gaseous AsCl2(NEt2), name: dichloro(diethylamino)arsine
functional: G0W0@ωB97X-D3(BJ)//ωB97X-D3(BJ)
remark: not checked against measurements
binding energy of occupied level 15, counted from the highest, with levels of like energy grouped: 20.2 eV
binding energy of occupied level 16, counted from the highest, with levels of like energy grouped: 21.4 eV
binding energy of occupied level 17, counted from the highest, with levels of like energy grouped: 23.6 eV
binding energy of occupied level 18, counted from the highest, with levels of like energy grouped: 24.4 eV
binding energy of occupied level 19, counted from the highest, with levels of like energy grouped: 24.7 eV
binding energy of occupied level 20, counted from the highest, with levels of like energy grouped: 25.6 eV

gaseous SiEt(OMe)3, name: ethyltrimethoxysilane
functional: G0W0@ωB97X-D3(BJ)//ωB97X-D3(BJ)
remark: not checked against measurements
binding energy of occupied level 15, counted from the highest, with levels of like energy grouped: 20.4 eV
binding energy of occupied level 16, counted from the highest, with levels of like energy grouped: 22.4 eV
binding energy of occupied level 17, counted from the highest, with levels of like energy grouped: 22.8 eV
binding energy of occupied level 18, counted from the highest, with levels of like energy grouped: 24.1 eV
binding energy of occupied level 19, counted from the highest, with levels of like energy grouped: 30.9 eV
binding energy of occupied level 20, counted from the highest, with levels of like energy grouped: 31.7 eV